Computed values

With DFT-r2SCAN, we obtain for HgCd3O4 (Pmn21) (at 300 K) a cutoff frequency for 50% of the phonon heat transport in 100 nm grains of 70 cm-1 and a cutoff frequency for 90% of the phonon heat transport in 100 nm grains of 152 cm-1. Calculations on YBiOSe2 (P4/nmm) with r2SCAN and r2SCAN+rVV10 yield a clamped-ion dielectric permittivity ε(∞) of 14.8, an ionic permittivity of 79.8, an index of refraction of 3.84, a linear birefringence of 1.535, a sub-gap reflectivity R of 0.344 and an αel of 22.9 Å³ per formula unit.